First-principles data

At the r2SCAN meta-GGA level, Ca₂Mg₃H₂Si₂O₈ (P2₁/c) shows a magnetic moment of 0.00 μB/atom.
At the r2SCAN+rVV10 level, In₂SbSeS (P3̄m1) shows a magnetic moment of 0.00 μB/atom.
According to r2SCAN+rVV10, In₄S₃Cl₃ (P3̄1m) has a magnetic moment of 0.00 μB/atom.
At the r2SCAN+rVV10 level, Ge31ReTe8Se24 (R3m) (remark: the magnetic order is undecided) shows a magnetic moment of 0.02 μB/atom.
According to HSE06 hybrid DFT, AgBi2NbTe2O10 (P-1) has a magnetic moment of 0.00 μB/atom.
At the r2SCAN meta-GGA level, Li₂Ni₂B (Immm) shows a magnetic moment of 0.00 μB/atom.
According to r2SCANh, Na2ZnNiO4 (P2/c) has a magnetic moment of 0.00 μB/atom.
According to HSE06 hybrid DFT, In₂TiO₅ (Cmcm) has a magnetic moment of 0.00 μB/atom.
At the r2SCAN meta-GGA level, Ta₃VP₄ (P6₃/mmc) shows a magnetic moment of 0.00 μB/atom.
According to r2SCAN meta-GGA, PrBO₃ (Pnma) (remark: 4f moments left out) has a magnetic moment of 0.00 μB/atom.
At the r2SCAN meta-GGA level, Si39C41 (I-4m2) shows a magnetic moment of 0.00 μB/atom.
At the r2SCAN meta-GGA level, LiInN (P63/mmc) shows a magnetic moment of 0.00 μB/atom.
According to r2SCAN meta-GGA, beta-MoB2 (R-3m) has a magnetic moment of 0.00 μB/atom.
According to r2SCAN+rVV10, BN (Fmm2) has a magnetic moment of 0.00 μB/atom.
At the r2SCAN meta-GGA level, ScTi₂NbN₄ (Cmmm) shows a magnetic moment of 0.00 μB/atom.
According to r2SCAN meta-GGA, InTi4N5 (C2/m) has a magnetic moment of 0.00 μB/atom.